MoReS3Te (P3m1), Se substituting for Te, 1 in 4
functional: revTPSS
DOS within ~0.4 eV of E_F: 0.245 states/eV per atom

Ag3Zn (Pm-3m, #221), (111)-oriented surface, slab thickness = 11.5 Å
functional: vdW-DF
work function Φ: 4.17 eV

ordered ZnS0.5Se0.5 (P3m1, #156), P replacing Se (site 3 of 3), 11.1% P doping
functional: AM05
remark: doubtful
calculated max. energy gap near E_F: 1.549 eV

Ti2SiGe (P-6m2), neutral C interstitial, 36-atom cell, from the pure elements
functional: optB88-vdW
remark: doubtful: it includes the strain energy of another functional's geometry
E_form: 0.30 eV

Na2Ta4O11 (R-3c, #167), Li replacing Na, 1 out of 4
functional: r2SCAN
cell parameter a: 6.225 Å
unit-cell parameter c: 36.72 Å
mean distance between the dopant and its 7 nearest neighbours: 2.541 Å
relative change in volume per atom: 0.069 %

CdCl2, Se substituting for Cl in a sheet, 1 in 24
functional: PET-OMat-S (machine-learned potential)
ΔE_sub: 2.17 eV

BiTaS2Se2 (Cm)
functional: rVV10
remark: doubtful: it includes the strain energy of another functional's geometry
ΔE_f: -0.50 eV atom⁻¹

InAlO3 (R3c, #161)
functional: MACE-MPA-0 (machine-learned potential)
cell volume per atom: 10.6 Å³/atom